First-principles data

A pair made of an Y vacancy and interstitial H in cubic Y2O3 (Ia-3) (charge-state-specific ground-state geometry) was studied in DFT (r2SCAN) (remark: not checked against measurements), where its ΔV_rel (q = -2, E_F = E_V) equals 6.6 Å3, its relaxation volume in charge state -2 with the Fermi level at the conduction band minimum equals -2.1 Å3, its min. slope of formation energy vs. (001) biaxial tensile strain across orientational variants of the defect, q = -2, E_F = VBM equals -96 meV/%, its max. slope of formation energy vs. (001) biaxial tensile strain across orientational variants of the defect, q = -2, E_F = VBM equals -30 meV/%, its lowest slope of formation energy vs. tensile strain among defect orientations, uniaxial stress along [110], charge -2, Fermi level at the valence band maximum equals -50 meV/% and its upper limit over orientations of the formation energy vs. tensile strain slope, uniaxial stress along [110], charge -2, Fermi energy at the valence band edge equals 26 meV/%.

Li on Ta's site in Ta (Im-3m) was studied in DFT (r2SCAN) (remark: the same calculation in PBEsol missed its lab check), where its defect relaxation volume equals -3.1 Å3, its rate of change of formation energy with (110) in-plane biaxial tensile strain equals 38 meV/% and its formation energy change per unit tensile strain under [100] uniaxial stress equals 10 meV/%.

Within DFT (r2SCAN), a vacancy in fcc Al (remark: the same calculation in PBEsol missed its lab check) is found to have a defect relaxation volume of -4.0 Å3, a rate of change of formation energy with (111) in-plane biaxial tensile strain of 27 meV/% and a formation energy change per unit tensile strain under [100] uniaxial stress of 8 meV/%.

Vanadium on a lattice site in fcc Cu was studied in DFT (r2SCAN) (remark: the same calculation in PBEsol missed its lab check), where its defect relaxation volume equals 4.0 Å3, its rate of change of formation energy with (111) in-plane biaxial tensile strain equals -52 meV/% and its formation energy change per unit tensile strain under [100] uniaxial stress equals -7 meV/%.